Simulation summary

Within r²SCAN, GdCuPb (P6_3/mmc) is found to have a states at Fermi level with spin-orbit coupling of 0.21 per eV per atom.
MgCo2(PO4)2F2 (P-1) was studied in r²SCAN+U, where its electron density of states mass equals 24 m_e, its effective density of conduction states at 300 K equals 3e+21 per cm³, its distance to the next conduction band of its spin equals 0.08 eV, its hole mass equals 5.9 m_e, its hole density of states mass equals 8.7 m_e and its effective density of valence states at 300 K equals 6.4e+20 per cm³.
NiIr2Cu (P4mm) was studied in r²SCAN, where its bulk modulus equals 249 GPa.
HfFeIrAl (F-43m) was studied in r²SCAN shifted to the HSE06 gap, where its direct absorption at 589 nm equals 28 per μm and its efficiency of an ideal solar cell 0.5 μm thick by direct absorption equals 31.0 %.
La2Pd4AgAl3 (P-4m2) was studied in r²SCAN, where its nearest neighbours (Pd–Al) equals 2.49 Å, its nearest neighbours (Pd–Ag) equals 2.68 Å and its nearest neighbours (La–Pd) equals 3.27 Å.
Within r²SCAN+rVV10, C12H9BrClN3O4 (P-1) is found to have a field gradient Vzz (Br) of 78.1 ×10²¹ V/m², a field gradient's asymmetry (Br) of 0.13, a quadrupole coupling size (Br) of 583 MHz, a highest NQR line (Br) of 292 MHz, a field gradient Vzz (Cl) of 35.7 ×10²¹ V/m² and a field gradient's asymmetry (Cl) of 0.16.
Within r²SCAN, CaYMgAl (F-43m) is found to have an elastic constant (C11) of 67.1 GPa, an elastic constant (C12) of 34.1 GPa and an elastic constant (C44) of 49.1 GPa.
CaZrIr4Si4 (P4/mmm) was studied in r²SCAN, where its mean Bader charge (Ca) equals 1.41 e, its mean Bader charge (Zr) equals 1.76 e, its mean Bader charge (Ir) equals -1.65 e and its mean Bader charge (Si) equals 0.86 e.
Within r²SCAN, Sr2InRuO6 (Fm-3m) is found to have a largest spin moment within a sphere of 1.57 μB.
Within r²SCAN+rVV10, C13H13FN2OS (P-1) is found to have a mean Bader basin volume (C) of 9.5 Å³, a mean Bader basin volume (H) of 5.7 Å³, a mean Bader basin volume (O) of 17.6 Å³, a mean Bader basin volume (N) of 13.5 Å³, a mean Bader basin volume (S) of 31.0 Å³ and a mean Bader basin volume (F) of 16.1 Å³.
Within r²SCAN+rVV10, Cs2ZnSe2 (Ibam) is found to have an electron density of states mass of 0.26 m_e, an effective density of conduction states at 300 K of 3.3e+18 per cm³, a distance to the next conduction band of 1.07 eV, a hole mass of 2.1 m_e, a hole density of states mass of 4.9 m_e and an effective density of valence states at 300 K of 2.8e+20 per cm³.
Cs2CeP2S7 (C2) was studied in r²SCAN+rVV10 shifted to the HSE06 gap, where its refractive index at 589 nm (at 28° from c) equals 1.93, its refractive index at 589 nm (along b) equals 2.00 and its refractive index at 589 nm (at 17° from a) equals 2.03.
α-CsSO2F (Pnma) was studied in r²SCAN, where its elastic constant (C44) equals 8.5 GPa, its elastic constant (C55) equals 7.0 GPa and its elastic constant (C66) equals 4.4 GPa.
Within r²SCAN, Ni5Ga4Al (P4/mmm) is found to have a wavelength (dip in reflectance) of 630 nm and a reflectance (dip in reflectance) of 36 %.
C7H18N2O6 (P2_1) was studied in r²SCAN+rVV10, where its nearest neighbours (H–O) equals 0.97 Å, its nearest neighbours (H–N) equals 1.05 Å, its nearest neighbours (C–H) equals 1.09 Å and its nearest neighbours (C–O) equals 1.24 Å.
Within r²SCAN, Ba2AgIn (P21/m) is found to have a field gradient Vzz (Ag) of -17.1 ×10²¹ V/m², a field gradient's asymmetry (Ag) of 0.17, a field gradient Vzz (In) of 5.79 ×10²¹ V/m², a field gradient's asymmetry (In) of 0.09, a quadrupole coupling size (In) of 108 MHz and a highest NQR line (In) of 18.0 MHz.
Cu2ZnO4 (I41/amd) was studied in HSE06, where its calculated least direct gap equals 2.39 eV and its calculated band gap with spin-orbit coupling equals 2.27 eV.
Within r²SCAN, Cu5Au4Ga (P-1) is found to have a states at the Fermi level of 0.29 per eV per atom.
Within r²SCAN, CeCu2Si2 (I4/mmm) is found to have a mean interband ε2 from 800 to 2500 nm of 40.
Pd25Ge9 (P-3) was studied in r²SCAN, where its states at the Fermi level equals 0.38 per eV per atom.
Within HSE06, Ba3U2O4N3 (Immm) is found to have a calculated least direct gap of 2.32 eV.
BaEr2Si3O10 (P21/m) was studied in r²SCAN, where its shear modulus equals 46.4 GPa, its Young's modulus equals 121 GPa, its Poisson ratio equals 0.31, its density equals 5.57 g/cm³, its hydrostatic bulk modulus equals 104 GPa and its universal anisotropy index equals 1.5.
Within r²SCAN, CrV3S6 (P6_322) is found to have a site moments (Cr) of 2.77 μB.
Within r²SCAN, La4RuIn12 (Im-3m) is found to have a nearest neighbours (Ru–In) of 2.68 Å, a nearest neighbours (In–In) of 3.19 Å and a nearest neighbours (La–In) of 3.39 Å.
Within r²SCAN, Au6ZnBi (P4/mmm) is found to have a states at the Fermi level of 0.39 per eV per atom.
Within r²SCAN+U shifted to the HSE06 gap, Cs2NaCeBr6 (Fm-3m) is found to have a refractive index at long wavelengths of 1.63, an electronic permittivity of 2.64, a refractive index at 589 nm of 1.64, a Abbe number of 51, an onset of direct absorption at 1 per μm of 6.11 eV and a calculated onset above band gap of 1.30 eV.
Within r²SCAN, Y2MnScS6 (P2_1/c) is found to have a bulk modulus of 80 GPa.
Cu3SeI (P1) was studied in r²SCAN, where its r2SCAN gap without the coupling equals 0.60 eV.
Pu2Br3F2 (C2/m) was studied in r²SCAN+U, where its nearest neighbours (Pu–F) equals 2.39 Å and its nearest neighbours (Pu–Br) equals 2.99 Å.
CaV2Ga4 (I4/mmm) was studied in r²SCAN, where its states at the Fermi level per eV per atom of its element (Ca 3d) equals 0.13, its states at the Fermi level per eV per atom of its element (V 3d) equals 0.32, its states at the Fermi level per eV per atom of its element (Ga 4s) equals 0.018 and its states at the Fermi level per eV per atom of its element (Ga 4p) equals 0.091.
Within r²SCAN+rVV10, C10H16I2N2O2 (P2_1/c) is found to have a nearest neighbours (H–O) of 0.98 Å, a nearest neighbours (H–N) of 1.04 Å, a nearest neighbours (C–H) of 1.08 Å, a nearest neighbours (C–C) of 1.37 Å and a nearest neighbours (H–I) of 2.48 Å.
Cs2AuZnO (P2_1/m) was studied in r²SCAN+rVV10, where its interband ε2 (3 eV) equals 4.8 and its interband ε2 (5 eV) equals 3.3.